According to PBEsol, neutral interstitial O in α-quartz SiO₂ (O-rich limit, 27-atom supercell) has a ΔE_f of 1.98 eV.

According to WC, a neutral Zn vacancy in MgZnO2 (P4/mmm) (32-atom cell, from the pure elements) (remark: doubtful: it includes the strain energy of another functional's geometry) has a ΔE_f of 4.55 eV.

At the PBE+D3(BJ) level, a neutral Cd vacancy (site 2 of 2) in CdZnS2 (R3m) (32-atom cell, from the pure elements) (remark: doubtful: it includes the strain energy of another functional's geometry) shows a ΔE_f of 3.36 eV.

At the PBEsol level, a neutral C interstitial in SnSi5C6 (P3m1) (48-atom cell, from the pure elements) shows a ΔE_f of 5.58 eV.

At the PBEsol level, a neutral Ge-on-Zr antisite in ZrGeO4 (I41/a) (24-atom cell, from the pure elements) shows a ΔE_f of 7.75 eV.

At the r2SCAN level, a neutral missing S atom (4-fold site) in rhombohedral Mo₆BaS₈ (R3̄) (30-site supercell, all Δμ = 0 relative to the elemental phases) shows a ΔE_f of 3.52 eV.

According to LDA, a neutral missing N atom (next to 4 Ge) in rhombohedral ordered Ge₂.₅Si₀.₅N₄ (R3̄m) (28-site supercell, all Δμ = 0 relative to the elemental phases) has a ΔE_f of 3.39 eV.

According to PBEsol, neutral antisite Si on the Sn sublattice in orthorhombic ordered Sn₀.₅Si₀.₅O₂ (Cmmm) (24-site supercell, all Δμ = 0 relative to the elemental phases) has a ΔE_f of -2.67 eV.

At the r2SCAN level, a neutral missing Na atom (site 1 of 2) in orthorhombic Ag₂Na₃Cl₅ (Immm) (30-site supercell, all Δμ = 0 relative to the elemental phases) shows a ΔE_f of 3.90 eV.

At the PET-OMat-S+D3(BJ) (machine-learned potential) level, a neutral interstitial Li atom in chalcopyrite GaCuTe₂ (32-site supercell, all Δμ = 0 relative to the elemental phases) shows a ΔE_f of -0.62 eV.

According to MACE-MPA-0 (machine-learned potential), a neutral missing Zn atom (site 2 of 3) in trigonal Zn₃BeS₃Se (P3m1) (32-site supercell, all Δμ = 0 relative to the elemental phases) has a ΔE_f of 3.21 eV.

At the PBEsol level, a neutral Ge-on-Si antisite (site 2 of 4) in SnSi4C3Ge2 (Cm) (30-atom cell, from the pure elements) (remark: doubtful: it includes the strain energy of another functional's geometry) shows a ΔE_f of 0.29 eV.